Simulation summary

SevenNet-l3i5 (machine-learned potential) gives rock salt ScAs(001) (space group Fm-3m, No. 225) (thickness t = 8.1 Å) a surface energy per unit area of 0.6 J m-2. HISS predicts that ZnBi2F8(010) (space group C2/m, No. 12) (thickness t = 11.0 Å) has an IP of 9.1 eV. LDA predicts that Ta9Pd26Si (space group I4/mmm, No. 139) has an average DOS within approximately ±0.4 eV of the Fermi level of 0.419 states/eV per atom. TPSS gives the (110) surface of Al2AsBi (space group I-42d) (4.3 Å film) an electron affinity χ of 3.5 eV. HSE06 predicts that a thin (001)-oriented layer of Mg3PtPd (~9 Å slab cut parallel to {110} of the tetragonal parent structure, with Li occupying the outermost Mg sites) has a work function φ of 3.5 eV. PBEsol predicts that Cu2Au6In (space group Immm, No. 71) has a B_0 of 154 GPa. PBEsol gives Cd3SSe2 (space group P3m1, No. 156) a calculated largest energy gap near the Fermi level of 0.497 eV and a calculated electronic gap between occupied and empty levels of 0.497 eV. MS-B86bl predicts that Ag5Pb2O6 (space group P-31m) has an average DOS within approximately ±0.4 eV of the Fermi level of 0.103 states/eV per atom. HSE12s predicts that Pd4AuCu3 (space group P4/mmm, No. 123) has an average DOS within approximately ±0.4 eV of the Fermi level of 0.346 states/eV per atom. r2SCAN+rVV10 gives CrRu3(0001) (space group P63/mmc, No. 194) (thickness t = 10.6 Å) (remark: doubtful) a magnetic moment of 0.3 Bohr magnetons per atom. SevenNet-0 (machine-learned potential) predicts that MgZr3 (space group Fmmm) has a B_0 of 93 GPa. HSE06 gives KMnF3(001) (space group P21/m, No. 11) (thickness t = 8.8 Å) (remark: not the ground state) a largest atomic spin magnetic moment of 4.445 μB.